Calculated properties

We ran one-shot HSE06 on r2SCAN+rVV10 orbitals and geometries on a free-standing ZrO2 slab (parent phase: monoclinic P21/c, orientation: (001), cation layers: 6) (2×1 cell, bare, doped with 2 Al for Zr and 1 O vacancy per 54 Å² cell, dopants in the middle layers) (remark: not checked against measurements; the doped film is only metastable) and found that its solution energy relative to corundum and monoclinic ZrO2 is 0.966 eV per Al.
When the reaction MoCp2* → Mo(cyclo[CCHCHCHCH])(Cp)* + H* on Si-terminated Mo5Si3(110) is calculated with harmonic transition-state theory on rev-vdW-DF2 (remark: this method missed its lab check on barriers), the 200 °C forward rate constant, log10(k/s⁻¹) is 10.9, the 300 °C forward rate constant, log10(k/s⁻¹) is 11.3, the 400 °C forward rate constant, log10(k/s⁻¹) is 11.6 and the log10 of the reverse reaction rate per site in s⁻¹ at unit coverages and 300 °C is 3.8.
When Zn_4 on clean distorted-cubic TaN(100) (lowest form found, unreacted with the surface) is calculated with RPBE (remark: the same calculation in r2SCAN+rVV10 missed its lab check; a soft, vacancy-free slab, unlike the real crystal), the binding energy per atom relative to isolated adatoms (positive = bound) is 0.24 eV, the detachment energy of one atom to an isolated adatom is 0.36 eV, the ΔE per atom relative to bulk metal is 0.35 eV, the E_bind per atom, free-atom reference (positive = stable) is 0.39 eV and the E_2 + E_2 − EN (adsorbed clusters, N the total number of atoms) is 0.53 eV.
We ran RPBE//rev-vdW-DF2 on TiBr4* + H* -> TiBr3* + HBr* on Si/Ti-terminated C54 TiSi2 (131) (lattice parameters a < b < c) (remark: this method puts whole depositions too far uphill) and found that its reaction energy for separately adsorbed reactants and products is 0.29 eV.